Computed values

| formula | symmetry | functional | remark | electronic DOS in a window of about ±0.4 eV centered on the Fermi energy [states/eV per atom] | spin polarisation in the vicinity of the Fermi level [%] | largest local magnetic moment (spin contribution) [μB] |
|---|---|---|---|---|---|---|
| FeRhPt | I4mm | v2-sregTM | not the ground state | 1.173 | 10.16 | 2.845 |